Q: What does LAK on r2SCAN geometries give for an O atom (bonded to 2 Ga and 1 Zn; 3.93 Å from the defect) at interstitial H (charge -1; as H on metal; nearest metals In at 1.8 Å, In at 2.8 Å, Ga at 3.0 Å, Zn at 3.2 Å and In at 3.3 Å) in amorphous InGaZnO4 of low density (5.24 g/cm³) (remark: such values missed their lab check; a learned potential made the glass; usually not the lowest form at this charge; includes a lasting rearrangement of the glass)?
A: The quadrupole coupling C_Q of ¹⁷O is 4.90 MHz.